Computed values

We ran r2SCAN on MnFeNi6 (P4/mmm, No. 123) and found that its total magnetic moment per atom is 1.34 μB per atom.
We ran PBEsol on HfNbTi2O8 (P422, No. 89) and found that its total magnetic moment per atom is 0.08 μB per atom.
We ran revPBE on MoCrSi2 (P21) (-2.4% biaxial strain in the (001) plane, other dimensions held) (remark: doubtful) and found that its total magnetic moment per atom is 0.00 μB per atom.
Measurements on FePd3 (Pm-3m) find a saturation moment per atom of 1 μB (Cu3Au type, approximate value). When L12 FePd3 is calculated with r2SCAN, the total magnetic moment per atom is 1.12 μB per atom.
When TiWAl4 (F222, No. 22) is calculated with r2SCAN, the total magnetic moment per atom is 0.24 μB per atom.
Experimentally, Co (Im-3m) has a saturation moment per atom of 1.41 μB (bcc). When bcc Co is calculated with PBE, the total magnetic moment per atom is 1.73 μB per atom.
When CaMn2SbBi (P3m1, No. 156) (-1.6% uniaxial strain along [11-20]) is calculated with PBEsol, the total magnetic moment per atom is 0.00 μB per atom.
We ran PBE+U on FeCoW2O8 (P2, No. 3) and found that its total magnetic moment per atom is 0.58 μB per atom.